Computed values

Calculations on CuGaMn₆N₂ in #225 with DFT (LDA) yield an energy of formation of -0.4 eV/atom.
Calculations on ordered Sn₀.₅Si₀.₅O₂ in #5 with optB88-vdW yield an energy of formation of -2.0 eV/atom.
Calculations on Rh₂La₃ in #148 with DFT-PBEsol yield an energy of formation of -0.6 eV/atom.
Calculations on Ti₂SnPbO₆ in #123 with DFT-PBEsol yield an energy of formation of -2.4 eV/atom.
Calculations on CdPTe₃ in #12 with PBE+D3(BJ) yield an energy of formation of 0.0 eV/atom.
Calculations on ordered PdIn₁.₂₅Ga₀.₇₅ in #215 with AM05 (remark: doubtful: it includes the strain energy of another functional's geometry) yield an energy of formation of -0.4 eV/atom.
With MACE-MPA-0 (machine-learned potential), we obtain for chromium diantimonide in #43 an energy of formation of 0.1 eV/atom.
With vdW-DF2, we obtain for ZnPbSSe in #156 an energy of formation of -0.7 eV/atom.